Compound  Case  Method  Remark  Arrhenius activation energy of the reaction from the adsorbed state (250 °C) [eV]  Log10 of the prefactor of the reaction from the adsorbed state in s⁻¹ (250 °C)  Log10 of the rate constant of the reaction from the adsorbed state in s⁻¹ (250 °C)  Log10 of the reverse rate constant in s⁻¹ (250 °C)  Log10 of the reaction probability per collision (250 °C)
amorphous SiO₂ film surface with an areal OH density of 4.1/nm²  reaction O-H* + Ru(EtCp)2 → O-Ru(EtCp)* + EtCpH (Ru(EtCp)2 = bis(ethylcyclopentadienyl)ruthenium) at a full inhibitor layer of acetic acid (bound by AcOH + OH* → C2H3O2* + H2O; 3.4 per nm²), 1.45 nm² periodic slab, gas held at 10 Pa  transition-state theory on r²SCAN+rVV10  not checked against measurements; one patch of a glass that a learned potential made; the slab has a lower form; with estimated vibrations  2.83  11.1  -16.2  7.4  -27.7